TiN (100), bare, reaction Ru(acac)2(CO)2 → C12H13O6Ru* + H* (by C-H scission, with the H going to the surface's N; Ru(acac)2(CO)2 = bis(acetylacetonato)dicarbonylruthenium), 1.78 nm² cell by r²SCAN+rVV10 -> dTS(H–N) of the bond formed in the reaction 1.29 Å, dTS(C–H) of the bond cleaved in the reaction 1.45 Å, lower bound on ν_imag of the transition state 1347 1/cm, zero-point correction to the TS energy referenced to the separated reactants -0.21 eV
O-bound tris(dimethylamido)molybdenum fragment from the reaction of Mo(NMe2)4 with surface O-H (byproduct HNMe2) on amorphous HfO2 having 6.7 OH per nm², reaction Mo(NMe2)3* + H2 → MoH(NMe2)2* + HNMe2, 1.19 nm² cell by r²SCAN+rVV10 (remark: one patch of a glass that a learned potential made; the precursor's own reaction is doubtful) -> dTS(H–N) of the bond formed in the reaction 1.39 Å, dTS(Mo–H) of the bond formed in the reaction 1.96 Å, H-H separation in the transition state, bond broken in the reaction 1.01 Å, dTS(Mo–N) of the bond cleaved in the reaction 2.14 Å, lower bound on ν_imag of the transition state 1184 1/cm, zero-point correction to the TS energy referenced to the separated reactants 0.12 eV
amorphous Si3N4 with 4.3 NH2 and 4.3 NH per nm², carrying the product of N-H* + MoCp2H2 → N-MoH2(C5H5)* + CpH, reaction MoH2(C5H5)* + H2 → MoH3(C5H5)* + H* (with that H on an atom that held the fragment), 1.16 nm² cell by r²SCAN+rVV10 (remark: one patch of a glass that a learned potential made; the slab has a lower form) -> dTS(H–N) of the bond formed in the reaction 1.38 Å, dTS(Mo–H) of the bond formed in the reaction 1.90 Å, H-H separation in the transition state, bond broken in the reaction 0.98 Å, lower bound on ν_imag of the transition state 1037 1/cm, zero-point correction to the TS energy referenced to the separated reactants 0.12 eV
wurtzite CoO(0001) with 5.7 bridging OH per nm² (a model of cobalt's native oxide), carrying the product of O-H* + Mo(NtBu)2(NMe2)2 → O-Mo(NtBu)2(NMe2)* + HNMe2, reaction Mo(NtBu)2(NMe2)* + H2 → MoH(NtBu)2* + HNMe2, 1.40 nm² cell by r²SCAN+rVV10 (remark: the reference surface relaxed to a lower form) -> dTS(H–N) of the bond formed in the reaction 1.43 Å, dTS(Mo–H) of the bond formed in the reaction 1.89 Å, H-H separation in the transition state, bond broken in the reaction 0.95 Å, dTS(Co–N) of the bond cleaved in the reaction 2.16 Å, dTS(Mo–N) of the bond cleaved in the reaction 2.47 Å, lower bound on ν_imag of the transition state 871 1/cm